r²SCAN+rVV10 predicts that a Cl atom (bonded to Si; one of 2 alike) of intact adsorbed Si(nPr)Cl3 on Ru(0001) with one hcp-bound O atom per four top-layer Ru atoms (2×2 periodicity) (θ = 0.99 nm⁻²) (remark: at best metastable, as a reacted form is lower) has a Cl-Si bond distance of 2.04 Å and a height above the topmost non-hydrogen atom of the adsorbate-free surface of 4.6 Å.